{"compound": "aqueous [Ti(C₂H₇O₇P₂)(OH)(H₂O)₃]²⁺ ion", "system": "octahedral, singlet, ligand bound by 2 phosphoryl O, protonated at alcohol O and phosphoryl O ×3; ligand, in any protonation state: 1-hydroxyethane-1,1-diphosphonate", "method": "B3LYP-D4/C-PCM with no outer waters", "shortest bond length from Ti to the ligand's phosphoryl O [Å]": 1.878, "longest bond length from Ti to the ligand's phosphoryl O [Å]": 2.039, "bond length from Ti to hydroxide [Å]": 1.743, "shortest bond length from Ti to water [Å]": 2.048, "longest bond length from Ti to water [Å]": 2.072}